ScAl2N3 in No. 8, C incorporated on the N sublattice (site 2 of 6), 16.7% C doping
functional: r2SCAN
remark: doubtful
total magnetic moment per cell: 0.250 μ_B
maximum site-projected spin moment: 0.076 μ_B

CdZn3Te4 in R3m, (11-20) surface, 10.9 Å film
functional: HSE06
mean nearest-neighbor separation: 2.647 Å
film thickness (nucleus to nucleus): 9.692 Å
minimum interatomic distance: 2.590 Å

BaIrO3 in No. 15, K incorporated on the Ba sublattice (10-fold site), on 1 of 6 sublattice sites
functional: r2SCAN
cell parameter a: 5.728 Å
b-axis length: 9.881 Å
length of lattice vector c: 14.32 Å
avg. dopant–NN distance (10 neighbors): 2.843 Å
change in average atomic volume: -1.129 %

Ti3SnC in C2/m, V substituting for Ti (site 2 of 2), 1 in 18
functional: r2SCAN
cell parameter a: 8.376 Å
b-axis length: 8.283 Å
length of lattice vector c: 4.335 Å
avg. dopant–NN distance (2 neighbors): 2.049 Å
change in average atomic volume: -0.688 %

Mg2TiAu3 in No. 123, (110) facet, d_slab = 4.5 Å
functional: r2SCAN
net magnetization: 0.34 μ_B/atom

AuZn5 in No. 11, (100) facet, d_slab = 7.7 Å
functional: optB88-vdW
vacuum work function: 3.70 eV

BaPtSn3 in I4mm, neutral Pt-on-Sn antisite (9-fold site), 25-atom cell
functional: r2SCAN+rVV10+SOC
DOS within ~0.4 eV of EF: 0.364 states/eV per atom

Pd2InGa in No. 194
functional: HSE06
DOS within ~0.2 eV of EF: 0.228 states/eV per atom

Rb3NaAu2BiSb in No. 6
functional: r2SCAN
alloy formation enthalpy from the Pm parent compounds Rb3NaAu2Sb2 and Rb3NaAu2Bi2: 2.924 meV per atom

La2PdGa in No. 123, (110) facet, d_slab = 5.1 Å
functional: PBEsol
DOS within ~0.2 eV of EF: 1.210 states/eV per atom

ZrSn2O6 in No. 162
functional: PBEsol+SOC
calculated largest eigenvalue gap in the neighborhood of the Fermi level: 3.214 eV
calculated HOMO-LUMO gap: 3.214 eV

Y6PAs5 in No. 12, Zr incorporated on the Y sublattice (site 1 of 2), on 1 of 18 sublattice sites
functional: r2SCAN
cell parameter a: 7.073 Å
b-axis length: 12.26 Å
length of lattice vector c: 7.073 Å
avg. dopant–NN distance (6 neighbors): 2.802 Å
change in average atomic volume: -1.259 %

Ba6IrPt in R-3, (11-20) surface, 7.6 Å film
functional: HSE06
remark: doubtful: it includes the strain energy of another functional's geometry
surface energy per unit area: 0.43 J m-2

La2InGa in No. 123, Sn incorporated on the Ga sublattice, on 1 of 8 sublattice sites
functional: HSE06
ΔE_sub: -0.26 eV

2H-CuGaO2 in P63/mmc, neutral Ga-on-Cu antisite, 32-atom cell, from the pure elements
functional: PBEsol
formation energy E_f: 0.16 eV

MnCu3O4 in No. 69
functional: PBEsol
calculated energy band gap: 0.00 eV